* K4PbO4 [P-1]: r2SCAN with spin–orbit coupling valence-band spin splitting Δ_v 0.00 meV, coefficient α of the SOC-induced valence-band spin splitting 0.00 eV Å, conduction-band spin splitting 0.00 meV, spin-splitting parameter α of the conduction band 0.00 eV Å